[r²SCAN+rVV10] ordered Mg0.75Zn0.25S0.75Te0.25 (R3m) (remark: doubtful): harmonic average of the effective mass of holes over crystal directions = 0.567 m₀